Q: What does r²SCAN give for Sb (Pm-3m) (remark: doubtful)?
A: The mean density of states in a window of roughly ±0.2 eV centred on E$_F$ is 0.453 states/eV per atom.

Q: What does PBE give for Na$_6$SiS (P-6m2)?
A: The mean density of states in a window of roughly ±0.2 eV centred on E$_F$ is 0.264 states/eV per atom.